Crystal & Case & Theory & Remark & Result \\
\hline
unsupported 8-cation-layer HfO2 (100) slab cleaved from the tetragonal P42/nmc phase & hkl in the 3.6 × 3.6 × 5.2 Å cell setting, NH-for-O substitution at 3 per 37 Å² on each face & r2SCAN+rVV10 & not checked against measurements; it may have no barrier to the lower form; only metastable & mean bond length of N bound to 4 cations (inside the film) 2.16 Å; mean Bader charge of N bound to 4 cations (inside the film) -1.69 e \\
Pt(111) with adsorbed F2 and no other surface species or termination layer & coverage 0.94 per nm², reacted: split into 2 × F (on Pt), 1 F-F bond opened & rev-vdW-DF2 & the same calculation in r2SCAN+rVV10 missed its lab check & reactive chemisorption energy, gas-phase reference (negative = exothermic) -3.79 eV \\
heavily oxygen-doped GaN (P63mc, 2.78% of the nitrogen replaced, 1.2×10²¹ dopant atoms/cm³) & periodic charge-neutral doping, pristine r2SCAN lattice constants, SOC not included & TASK on r2SCAN geometries & not checked against measurements & ε_F − ε_c for the undoped host with a jellium background at matched electron concentration 1.334 eV \\
gas-phase reaction SiMe3(tBu) → SiHMe3 + Me2C=CH2 & - & transition-state theory on ωB97M(2)//PBE0-D3(BJ) & not checked against measurements & log10 of the high-pressure-limit rate constant in s⁻¹ at 200 °C -29.0; log10 of the high-pressure-limit rate constant in s⁻¹ at 300 °C -21.6; log10 of the high-pressure-limit rate constant in s⁻¹ at 400 °C -16.4 \\